First-principles data

When Fe9CoPt2 [P2/m] (+3.6% shear strain between [001] and [010]) is calculated with EAM (force field), the energy relative to the unstrained structure is 4.884 meV per atom and the shear stress is 3.767 GPa.
We ran LDA on Pb2HfTiO6 [P4/mmm] and found that its reciprocal of the direction-averaged inverse hole effective mass is 0.426 mₑ.
When tetragonal Al₂CuSn [P4mm] is calculated with LDA, the near-Fermi-level density of states (DOS, window half-width ≈ 0.2 eV) is 0.329 states/eV per atom.
We ran rev-vdW-DF2 on calomel (dimercury dichloride) (ε_biax = +2% in the (100) plane) and found that its calculated direct gap E_g,dir is 2.583 eV.
We ran PBE+D3(BJ) on rhombohedral Al₂SeS [R3m] and found that its softest optical mode frequency at q = 0 (negative if unstable) is 73.61 cm⁻¹ and its relative permittivity ε_r (electronic contribution, averaged over directions) is 6.412.
When Hf2ZrSSe5 [P3m1] (+1% biaxial strain in the (0001) plane) is calculated with PBE+D3(BJ), the lattice constant a is 3.743 angstrom, the unit cell dimension c is 17.96 angstrom, the mass density is 6.668 g/cm3, the average nearest-neighbor distance is 2.651 angstrom, the shortest bond length from Se to its first coordination sphere is 2.672 angstrom and the longest Se–neighbour distance in the first coordination sphere is 2.704 angstrom.
We ran r2SCAN on Gd2Au2GaP [P-6m2] and found that its density of states at the Fermi energy is 0.520 states/eV per atom, its spin polarization P close to the Fermi level is 54.56 % and its maximum site-projected spin moment is 7.124 μB.
We ran PBE+rVV10L on Ba2ZrPbO6 [Fm-3m] (-3% biaxial strain in the (001) plane, other dimensions held) (remark: doubtful) and found that its conduction-band effective mass is 0.37 mₑ.
We ran SevenNet-l3i5 (machine-learned potential) on orthorhombic copper iron tin sulfide (Cu₂FeSnS₄) [Fmm2] (+3% biaxial (001) strain at constant perpendicular cell length) and found that its energy relative to the unstrained structure is 14.81 meV per atom and its mean in-plane stress (negative in compression) is 3.602 GPa.
When Ni3Si [Pm-3m] (+1% biaxial strain in the (001) plane) is calculated with PET-OMat-S (machine-learned potential), the energy relative to the unstrained structure is 2.131 meV per atom and the mean in-plane stress (negative in compression) is 3.125 GPa.
When hexagonal Co₄GeBi [P6̄m2] is calculated with PBE (remark: doubtful), the total magnetic moment per atom is 0.41 μ_B/atom.
We ran PET-OMAD-S (machine-learned potential) on monoclinic Co₃Ni₃Sn₄TeS₃ [Cm] (uniaxial strain ε = -2.4% along [010]) and found that its energy relative to the unstrained structure is 3.219 meV per atom and its uniaxial stress σ (positive in tension) is -2.779 GPa.
When ZrCl4 [P2/c] is calculated with HSE06, the calculated direct gap E_g,dir is 4.827 eV.
We ran r2SCAN on an atomically thin sheet of AsNbTe₄ and found that its calculated band gap is 0.00 eV.
When cubic potassium silicofluoride [Fm3̄m] ([111] axis strained by +3%, remaining dimensions unchanged) is calculated with r2SCAN, the static relative permittivity is 5.4.
When monoclinic gold (Au) [C2/m] is calculated with WC, the calculated band gap is 0.00 eV. In experiments on Au (phase not stated), the band gap is 0 eV (a metal, no gap).